1. La2Pd4Sb3As (space group P-4m2): BEEF-vdW density of states within about 0.4 eV of the Fermi level 0.421 states/eV per atom
2. Ca2ScPt7P3 (space group No. 119), neutral scandium interstitial (Sc_i), 26-atom host supercell: r²SCAN density of states within about 0.4 eV of the Fermi level 0.320 states/eV per atom